When AgCl (space group F-43m, no. 216) (+2% [110] uniaxial strain) is calculated with DFT (PBE), the lowest optical-branch frequency at the BZ center (negative for an imaginary mode) is 114.1 cm-1.